Calculated properties

Crystal & Symmetry & Functional & ρ [g cm⁻³] & Formation energy with respect to competing phases [meV per atom] & Cohesive energy per atom [eV/atom] & DOS at the Fermi level [per eV per atom] \\
\hline
MnTlAs & P4/mmm & r²SCAN & 7.81 & 40 & 3.00 & 0.31 \\